First-principles data

Within LAK with a full core hole on r2SCAN geometries, an O atom (neighbours In at 2.04 Å (which has 6 O), In at 2.05 Å (5 O), In at 2.11 Å (5 O)) in amorphous In-Zn oxide (In:Zn = 2:1) (defect-free, quenched sample 8, 1 eV broadening, energy scale calibrated to ZnO's measured peak) (remark: such values missed their lab check; a learned potential made the glass) is found to have an oxygen K-edge XAS onset (0.25 Mb cross-section threshold) of 531.54 eV, an intensity-weighted mean energy of the O K-edge absorption (528–548 eV) of 538.24 eV, an energy of the 1st of 2 peaks in the oxygen K-edge X-ray absorption spectrum of 533.1 eV and an O K-edge absorption peak energy (2nd of 2 peaks) of 536.4 eV.

Within r2SCAN meta-GGA, F on N's site next to Li on Ga's site in wurtzite GaN [P63mc] (charge 0) is found to have a N Bader charge averaged over 2 atoms located 4.0 Å from the center of the defect of -1.61 e.

Within ωB97M-V/SMD//B3LYP-D4, the fourth transition state in the aqueous cleavage of the Si-O bond of Si-OH at a corner of the cage Si4O6, whose other corners bear H (a cluster model of SiO2) by acid hydrolysis with H3O⁺ (3 further explicit waters, etchant at 1 mol/L, associative path; at this point: Si-O breaks) is found to have a Wiberg index of the scissile Si–O bond to the leaving group of 0.15, an IAO partial charge of the central Si of 1.91 e and an IAO charge on the leaving O of -0.75 e.

TiB2 [P6/mmm] (AlB2 prototype, [0001] tensile loading, all other stresses zero) was studied in r2SCAN meta-GGA (remark: past the first instability in r2SCAN), where its [2-1-10] lateral strain at a longitudinal tensile strain of 27.5% equals -1.9 %, its [2-1-10] lateral strain at a longitudinal tensile strain of 30% equals -2.0 %, its [2-1-10] lateral strain at a longitudinal tensile strain of 32.5% equals -2.1 %, its [2-1-10] lateral strain at a longitudinal tensile strain of 35% equals -2.2 %, its [2-1-10] lateral strain at a longitudinal tensile strain of 37.5% equals -2.4 % and its [2-1-10] lateral strain at a longitudinal tensile strain of 40% equals -2.5 %.